Within HISS, self-trapped holes (a peroxide at charge +2) in amorphous In2O3 (on atoms within a few Å of an O site at the top of the valence band, originally bonded to In at 2.09 Å, In at 2.15 Å, In at 2.25 Å, Fermi level at the conduction band minimum, against the perfect film) (remark: a learned potential made the glass; not checked against measurements, and a related check on crystals missed; one site in one model) is found to have a formation energy (charge +2) of 3.23 eV.
Within HSE06-D3(BJ)//r2SCAN+rVV10, the reaction H* + H* → H2(g) (recombinative desorption) at neighbouring atoms of two dimers in one row (Si-H and Si-H) on otherwise unpassivated Ge(001)-(2×1) with Si in the topmost layer (2.56 nm² simulation cell) (remark: r2SCAN+rVV10 missed its lab check on barriers; a bare dimer is flat rather than buckled in some state; a state with two lone dangling bonds may have a lower, spin-polarized form) is found to have an activation barrier of 2.25 eV and a reverse barrier (from the adsorbed products) of 0.23 eV.